Simulation summary

HgMg2S2Te (space group Imm2), lattice parameters set to Cd2HgS2Te values by r2SCAN → computed E_gap 1.29 eV
BC8 Si by PBEsol → minimum optical phonon frequency ω_min at the Γ point (imaginary modes negative) 149.2 cm-1